monoclinic Ag2HgSnTe3S (Cm) was studied in HSE06+D3, where its formation energy equals -0.17 eV per atom.